Computed values

r²SCAN run on amorphous InGaZnO4 of low density (5.53 g/cm³), O atom (bonded to 2 In and 2 Ga; 3.02 Å from the defect) at an O vacancy (charge 0; the missing O was bonded to 1 In and 2 Ga; nearest metals Ga at 1.5 Å, In at 1.7 Å, Ga at 2.5 Å, Zn at 3.3 Å and In at 3.4 Å) (remark: such values missed their lab check; a learned potential made the glass) finished: ¹⁷O C_Q = -1.49 MHz, electric-field-gradient (EFG) asymmetry η = 0.80